[r2SCAN meta-GGA] LiBa3SbO6 [R-3c], (10-11) surface (remark: may be polar): surface formation energy = 1.0 J/m²
[r2SCAN meta-GGA] D88 Si₃Zr₅ (112̄2) surface: surface formation energy = 1.9 J/m²
[r2SCAN meta-GGA] Ti2PtAuBN [P-3m1], (0001) surface: surface formation energy = 0.9 J/m²
[r2SCAN+rVV10] triclinic ordered ZnIn₀.₇₅Ga₀.₂₅AsTe (023̄) surface [No. 1]: surface formation energy = 0.6 J/m²
[r2SCAN meta-GGA] orthorhombic SrZn₂ (121) surface [No. 74]: surface formation energy = 0.7 J/m²
[r2SCAN meta-GGA] monoclinic AlF₇Zr (112̄) surface [No. 14], another termination: surface formation energy = 0.7 J/m²
[r2SCAN meta-GGA] rhombohedral Cu₇La₆Sb₈ (101̄1) surface [No. 146]: surface formation energy = 0.9 J/m²
[r2SCAN meta-GGA] Pt2Sb3 [R-3], (11-26) surface: surface formation energy = 0.6 J/m²
[r2SCAN+rVV10] monoclinic As₃B₅S₃ (133̄) surface [No. 9] (remark: may be polar): surface formation energy = 1.2 J/m²
[r2SCAN+U+rVV10] orthorhombic Cu₃O₄ (130) surface [No. 65]: surface formation energy = 0.8 J/m²
[r2SCAN meta-GGA] monoclinic AgHgK₃Sb₂ (010) surface [No. 7]: surface formation energy = 0.2 J/m²
[r2SCAN meta-GGA] orthorhombic CoMnTi (021) surface [No. 63]: surface formation energy = 2.5 J/m²
[r2SCAN meta-GGA] 6H-BaO₃Tc (101̄2) surface (remark: perhaps lowered by a distortion): surface formation energy = 1.4 J/m²
[r2SCAN meta-GGA] HfZr2Si [P42/n], (210) surface: surface formation energy = 2.0 J/m²
[r2SCAN+rVV10] monoclinic ordered MgIn₀.₅Al₁.₅Te₂Se₂ (001) surface [No. 3]: surface formation energy = 0.6 J/m²
[r2SCAN meta-GGA] monoclinic Cu₂Se₂SiTe₂Zn (210) surface [No. 5]: surface formation energy = 0.4 J/m²
[r2SCAN meta-GGA] InAl3O6 [Pna21], (011) surface (remark: may be polar): surface formation energy = 1.3 J/m²
[r2SCAN meta-GGA] MgZnSi2N4 [Pc], (100) surface: surface formation energy = 2.2 J/m²
[r2SCAN meta-GGA] trigonal CdO₆Sb₂ (0001) surface [No. 162], another termination (remark: may be polar): surface formation energy = 1.7 J/m²
[r2SCAN+rVV10] triclinic As₄BrC₁₂F₃₁N₁₂ (010) surface [No. 1]: surface formation energy = 0.1 J/m²
[r2SCAN+rVV10] tetragonal Ag₂SbY₄ (301) surface [No. 122]: surface formation energy = 1.1 J/m²
[r2SCAN meta-GGA] cubic Al₇Cu₂₄Sc (110) surface [No. 225]: surface formation energy = 1.5 J/m²
[r2SCAN+rVV10] tetragonal vanadyl arsenate (111) surface [No. 135]: surface formation energy = 0.8 J/m²
[r2SCAN meta-GGA] rhombohedral Ag₈Ba₂Cd₆Pd₃ (112̄0) surface [No. 166]: surface formation energy = 0.8 J/m²
[r2SCAN meta-GGA] orthorhombic iridium diarsenide (111) surface [No. 43] (remark: may be polar): surface formation energy = 1.6 J/m²
[r2SCAN+D4] trigonal AlO₆SbTe (0001) surface [No. 149] (remark: may be polar): surface formation energy = 2.5 J/m²
[r2SCAN+rVV10] triclinic CS₆SiTl₄ (1̄11) surface [No. 2] (remark: perhaps lowered by a distortion): surface formation energy = 0.2 J/m²
[r2SCAN meta-GGA] MgFeRh2 [Fm-3m], (111) surface: surface formation energy = 2.3 J/m²
[r2SCAN meta-GGA] trigonal AsN₃Zr₃ (21̄1̄2) surface [No. 162]: surface formation energy = 1.1 J/m²
[r2SCAN meta-GGA] tetragonal Cu₂KSi₂ (105) surface [No. 139]: surface formation energy = 0.5 J/m²
[DFT-LDA] γ-molybdenum monocarbide (303̄1) surface [No. 187]: surface formation energy = 3.9 J/m²
[r2SCAN meta-GGA] hexagonal ordered Cs₀.₇₅K₀.₂₅SnP (0001) surface [No. 186]: surface formation energy = 0.3 J/m²